Relaxed structures from a DFT study of these cases:
- an N vacancy with added 2 F near the interface of SiO2 on the polar faces of Al0.25Ga0.75N
- an N vacancy near the interface of SiO2 on the polar faces of Al0.25Ga0.75N

They can include metastable forms and reference structures, such as a clean host or a free molecule. Learned potentials proposed many of the starting structures, and made any amorphous part.

A periodic cell (Al20F2Ga59H6N74O73Si33, charge -4, net moment 1 μB), relaxed in HSE06:
267
Lattice="11.4786 0 0 -0.4415 11.4701 0 0.8757 -0.6175 24.9292" pbc="T T T"
N 2.334 8.823 0.397
N 8.522 7.153 0.476
N 4.661 11.045 0.547
N 9.445 4.135 0.634
N 5.451 7.916 0.647
N 6.278 4.866 0.703
N 3.341 5.686 0.67
N 0.204 6.42 0.661
N 1.918 0.399 0.833
N 7.268 1.885 0.832
N 1.076 3.366 0.815
N 10.797 9.543 0.813
N 7.822 10.318 0.834
N 10.416 1.116 0.899
N 4.172 2.66 0.912
Ga 8.069 5.379 1.236
Ga 1.967 7.011 1.243
Ga 10.339 7.687 1.217
Ga 4.124 9.282 1.199
Ga 6.822 0.071 1.341
Ga 3.783 0.817 1.306
Ga 11.198 4.676 1.315
Al 5.06 6.151 1.344
Ga 7.251 8.495 1.297
Al 1.098 10.043 1.26
Al 0.636 1.634 1.447
Ga 9.054 2.376 1.387
Ga 2.833 3.944 1.399
Al 9.534 10.834 1.417
Ga 5.944 3.144 1.472
N 11.223 4.658 3.246
N 8.084 5.409 3.204
N 5.057 6.183 3.235
N 2.027 6.976 3.215
N 10.331 7.686 3.177
N 7.207 8.453 3.227
N 4.159 9.194 3.183
N 1.159 9.952 3.163
N 6.822 0.066 3.273
N 3.777 0.823 3.256
N 0.683 1.613 3.296
N 9.028 2.378 3.315
N 2.861 3.963 3.32
N 9.505 10.765 3.275
N 5.951 3.175 3.371
Al 5.471 7.954 3.841
Ga 10.842 9.464 3.844
Ga 2.007 0.291 3.874
Ga 10.38 1.092 3.911
Ga 7.26 1.852 3.943
Ga 4.169 2.617 3.941
Ga 1.086 3.409 3.933
Ga 9.45 4.181 3.909
Al 6.371 4.939 3.895
Al 3.312 5.711 3.887
Ga 0.222 6.446 3.863
Ga 8.572 7.184 3.862
Al 2.439 8.721 3.853
Ga 7.717 10.247 3.883
Ga 4.622 10.985 3.902
N 5.479 7.975 5.731
N 2.009 0.293 5.802
N 10.384 1.073 5.829
N 1.056 3.405 5.849
N 9.512 4.178 5.84
N 6.389 4.919 5.772
N 3.288 5.699 5.771
N 0.257 6.403 5.818
N 8.6 7.191 5.797
N 2.473 8.691 5.756
N 10.846 9.463 5.776
N 7.701 10.27 5.817
N 4.663 10.961 5.843
N 7.25 1.81 5.859
N 4.165 2.592 5.865
Al 6.834 0.045 6.425
Ga 9.044 2.362 6.428
Al 2.001 6.942 6.406
Ga 10.379 7.69 6.445
Ga 7.253 8.459 6.427
Al 4.206 9.206 6.427
Ga 1.135 9.975 6.446
Ga 9.509 10.736 6.423
Ga 3.77 0.777 6.515
Ga 0.689 1.58 6.457
Ga 5.939 3.142 6.483
Ga 2.841 3.907 6.47
Al 11.252 4.657 6.457
Ga 8.137 5.417 6.496
Ga 5.065 6.187 6.463
N 6.877 0.066 8.277
N 9.045 2.358 8.329
N 11.25 4.623 8.329
N 2.013 6.922 8.28
N 4.264 9.15 8.311
N 9.538 10.716 8.347
N 0.721 1.53 8.372
N 5.905 3.168 8.417
N 2.869 3.852 8.387
N 8.089 5.388 8.434
N 5.121 6.159 8.41
N 10.364 7.703 8.372
N 7.244 8.421 8.357
N 1.158 10.015 8.375
N 3.761 0.782 8.453
Ga 10.382 1.074 8.922
Ga 7.735 10.224 8.912
Ga 7.269 1.863 8.963
Al 4.157 2.582 9.004
Ga 9.479 4.128 9.016
Ga 3.326 5.643 9.047
Ga 0.237 6.42 8.966
Al 5.542 7.908 9.017
Ga 2.47 8.698 8.97
Al 2.007 0.288 9.08
Ga 1.092 3.33 9.053
Al 6.364 4.895 9.118
Ga 8.598 7.184 9.07
Ga 10.891 9.466 9.051
Ga 4.725 10.952 9.106
N 10.281 1.098 10.816
N 4.101 2.625 10.814
N 7.765 10.228 10.824
N 1.841 0.292 10.919
N 7.264 1.856 10.883
N 9.458 4.062 10.925
N 0.267 6.443 10.856
N 5.551 7.913 10.906
N 2.514 8.69 10.894
N 1.004 3.25 10.989
N 3.273 5.673 10.967
N 8.616 7.179 10.995
N 10.896 9.484 11.019
N 6.361 4.891 11.064
Ga 6.756 0.021 11.318
Ga 9.526 10.763 11.302
Al 4.245 9.169 11.393
Al 0.532 1.454 11.548
Al 9.006 2.313 11.526
Ga 5.835 3.04 11.532
Ga 11.247 4.648 11.514
Al 1.976 6.93 11.494
Ga 2.81 3.827 11.63
Ga 8.188 5.371 11.64
Ga 7.312 8.488 11.623
Ga 10.42 7.674 11.695
Ga 1.252 10.014 11.724
Ga 3.785 0.794 11.84
Ga 5.007 6.174 11.771
F 4.6 9.329 12.992
O 6.92 -0.028 13.094
O 11.552 0.846 13.142
F 1.924 6.941 13.146
O 9.256 2.134 13.231
O 5.313 2.377 13.154
H 2.741 3.823 13.166
H 10.475 7.776 13.22
O 11.256 5.052 13.272
O 8.593 5.315 13.411
O 7.561 8.973 13.372
O 1.776 9.746 13.468
O 4.905 6.28 13.626
Si 10.189 1.068 13.997
Si 7.357 10.448 13.986
O 9.335 -0.349 14.117
Si 9.99 5.294 14.198
Si 5.256 2.535 14.721
Si 2.694 9.473 14.748
O 6.362 3.701 14.977
Si 4.122 6.601 14.999
O 3.439 8.054 15.009
O 3.785 10.665 14.96
O 3.75 2.921 15.206
O 10.029 6.636 15.179
O 10.082 4.132 15.329
O 2.984 5.452 15.305
O 6.516 10.409 15.393
O 10.665 1.598 15.466
O 5.683 1.247 15.606
O 1.145 3.433 15.712
Si 5.536 -0.357 15.759
Si 2.685 3.958 15.824
Si 11.066 3.074 16.006
O 7.753 5.698 16.066
O 1.746 9.586 16.075
Si 7.133 4.199 16.265
Si 8.947 6.784 16.341
O 5.089 6.597 16.393
O 8.56 8.363 16.567
O 8.146 3.077 16.833
O 10.766 9.835 16.762
Si 0.788 9.504 17.308
O 4.793 10.724 17.315
O 2.954 3.956 17.413
O 6.003 4.348 17.423
Si 9.317 9.529 17.399
O 10.652 3.111 17.606
O 8.386 10.837 17.658
Si 5.58 5.87 17.763
O 9.479 6.35 17.82
O 0.844 8.036 18.047
Si 9.109 3.049 18.129
O 1.235 10.637 18.408
O 6.906 6.414 18.607
Si 5.252 -0.299 18.843
Si 3.093 4.735 18.787
O 4.355 5.757 18.819
O 9.726 9.071 18.911
Si 8.335 0.168 18.997
O 4.318 1.019 19.048
O 8.881 1.681 18.952
O 1.78 5.653 19.034
Si 8.425 5.893 18.963
O 8.638 4.282 19.095
O 6.755 0.157 19.194
Si 1.307 7.167 19.332
O 3.293 3.529 19.847
O 4.343 9.898 19.763
Si 1.556 -0.273 19.917
O 2.559 7.939 19.993
O 2.012 1.268 20.118
Si 3.5 1.95 20.098
Si 9.817 9.96 20.26
O 8.508 10.889 20.306
O 11.502 -0.485 20.375
O 8.879 6.572 20.351
O 11.553 6.981 20.379
Si 3.217 9.221 20.713
O 2.062 10.34 20.907
Si 10.147 7.213 21.111
O 9.938 8.8 21.36
O 4.374 1.925 21.456
O 5.819 -0.249 22.066
O 3.657 8.711 22.199
Si 5.263 1.164 22.551
O 10.122 6.508 22.591
O 6.166 8.624 23.109
O 5.404 4.215 23.161
O 11.504 4.288 23.223
O 1.619 7.294 23.189
O 6.454 1.945 23.324
O 10.266 1.911 23.323
O 8.816 4.075 23.329
O 2.802 4.688 23.295
O 7.423 6.244 23.37
O 8.235 -0.584 23.537
O 1.576 0.852 23.462
O 4.701 6.611 23.499
Si 2.742 8.374 23.524
Ga 6.043 10.362 23.503
Ga 1.238 5.559 23.65
O 8.716 8.321 23.594
O 10.358 10.335 23.612
O 4.138 0.655 23.674
Ga 7.053 3.714 23.699
Si 8.966 6.74 23.698
O 2.025 9.847 23.66
Si 10.25 3.453 23.754
Si 4.248 5.068 23.808
Si 6.175 7.232 23.809
Ga 11.315 0.577 23.865
Si 2.745 -0.071 24.013
Si 8.889 9.848 24.007
H 8.108 1.233 24.739
H 1.98 2.723 24.722
H 11.622 9.022 24.724
H 5.142 2.072 24.831
